With DFT-LDA, we obtain for Mo<sub>8</sub>Nb(110) (I4/mmm, No. 139) (slab thickness = 20.0 Å) a density of states within about 0.2 eV of the Fermi level of 0.694 states/eV per atom.